Simulation summary

A surface Si atom (bonded to 3 Co and 2 Si, and to C and Mg of the adsorbate; level with the adsorbate-free surface's top heavy atom) beside intact adsorbed MgCp2 on CoSi2(111) without adsorbates, its outer trilayer consisting of one Co plane between two Si planes (coverage 0.91 per nm²) was studied in r2SCAN+rVV10 (remark: partly dissociated, with a bond stretched by over 18%), where its d_min(Si–Co) equals 2.23 angstrom, its max. Si-Co bond distance equals 2.26 angstrom, its smallest bonded Si–Si distance equals 2.60 angstrom, its d_max(Si–Si) equals 2.61 angstrom, its silicon–carbon bond distance to the adsorbate equals 2.08 angstrom and its silicon–magnesium bond distance to the adsorbate equals 2.86 angstrom.